Calculated properties

When Ni diffusion via vacancies in diniobium nitride (P3̄1m, No. 162) (on the Nb sublattice, in a pair with one Nb vacancy) is calculated with r2SCAN (remark: not checked against measurements; activation energies built on it missed their lab check), the migration barrier (within the (001) plane) is 2.95 eV, the upper bound on the migration barrier (in all three dimensions) is 3.07 eV and the top of the highest hop in which the guest moves (above the lowest guest-vacancy pair) is 1.58 eV.